Pt3Al4 (C2/m) / PBEsol / density: 9.722 g/cm³ / mean distance to the nearest neighbour: 2.464 Å / lattice constant a: 11.11 Å / lattice constant b: 3.990 Å / lattice constant c: 5.653 Å / β of the conventional cell: 109.1 °
ordered MgS0.2Te0.8 (R3m) / PET-OMat-S (machine-learned potential) / lowest optical phonon at the zone centre (negative if imaginary): 25.25 cm⁻¹